## Hg2ZnTe2I2 [P1]
r2SCAN+rVV10 results
heat of formation: -0.34 eV atom⁻¹

## PbS [Pnma]
r2SCAN+rVV10 results
heat of formation: -0.66 eV atom⁻¹
experiment: PbS (Fm-3m): formation enthalpy = -0.5203 eV/atom (298 K)

## Li7NTe2 [Fd-3m]
HSE06 results
heat of formation: -0.62 eV atom⁻¹

## KCO [I4/mmm]
r2SCAN results
heat of formation: -0.93 eV atom⁻¹

## Sn3Hg2S8 [C2/m]
r2SCAN+rVV10 results
heat of formation: -0.41 eV atom⁻¹

## TlIrLi2 [F-43m]
r2SCAN results
heat of formation: -0.12 eV atom⁻¹

## AlLi2Ge [F-43m]
r2SCAN results
heat of formation: -0.12 eV atom⁻¹

## LiB6C [Amm2]
r2SCAN results
heat of formation: -0.20 eV atom⁻¹

## SnSc3B [Pm-3m]
r2SCAN results
heat of formation: -0.69 eV atom⁻¹

## AlInSb2 [P-4m2]
r2SCAN+rVV10 results
heat of formation: -0.21 eV atom⁻¹

## La3Zn4I [R-3m]
r2SCAN results
heat of formation: -0.63 eV atom⁻¹

## NiTi4H5 [Cmc21]
r2SCAN results
heat of formation: -0.45 eV atom⁻¹